Calculated properties

- β-Ga$_2$O$_3$, (20$\bar{1}$) face, terminated by half a layer of Ga, with 2 O beneath, from the bulk band edges: DFT-HSE06 ionization potential 8.5 eV
- CoGe [No. 62], (011) face, Ge-terminated, with Co beneath, from the bulk band edges: DFT-r2SCAN ionization potential 4.4 eV
- Ba$_2$InIrO$_6$ [No. 12], (001) face, terminated by half a layer of In, with O beneath, from the bulk band edges: DFT-HSE06 ionization potential 5.4 eV
- LiSrBi [No. 62], (001) face, Li-terminated, with Bi beneath, from the bulk band edges: r2SCAN+rVV10 ionization potential 2.8 eV
- Rb$_2$PdH$_4$ [No. 136], (100) face, H-terminated, with Rb$_2$PdH$_2$ beneath, from the bulk band edges: DFT-HSE06 ionization potential 5.5 eV
- ZnGa$_4$As$_4$S [No. 160], (11$\bar{2}$0) face, ZnGa$_4$As$_4$S-terminated, with ZnGa$_4$As$_4$S beneath, from the bulk band edges: DFT-HSE06 ionization potential 5.2 eV
- MnMoTeO6 [P21212], (013) surface, ending in half a plane of O over half a plane of Te, O (out of MnO2), half a plane of O, Mo, half a plane of O, half a plane of O, half a plane of O, MnO (out of MnO2), half a plane of Te, MnO2, half a plane of O and Mo, from the bulk band edges: r2SCAN+U+rVV10 ionization potential 6.2 eV
- cubic perovskite KMnF$_3$, (210) face, terminated by half a layer of KF, with MnF$_2$ beneath, from the bulk band edges: r2SCAN+U ionization potential 4.6 eV